Computed values

With GGA-PBEsol, we obtain for osbornite (TiN) (at 10 GPa) (remark: without LO-TO splitting) a highest-frequency Γ mode without LO–TO splitting of 571 1/cm. Calculations on ScAg2Al [Fm-3m, #225] with GGA-PBEsol (remark: without LO-TO splitting) yield a highest-frequency Γ mode without LO–TO splitting of 239 1/cm.